| Compound | Space group | System | Theory | Calculated band gap Eg [eV] |
|---|---|---|---|---|
| Pd5Ni5Ta2 | Pmmm, No. 47 | -3% axial strain in the [010] direction | r2SCAN meta-GGA | 0.00 |